Within WC, orthorhombic ordered PbHf$_{0.5}$Zr$_{0.5}$S$_3$ (Pmc2$_1$, No. 26) (remark: doubtful: it includes the strain energy of another functional's geometry) is found to have a mixing energy relative to PbZrS$_3$ and PbHfS$_3$ in the Pnma structure of 0.240 meV atom⁻¹.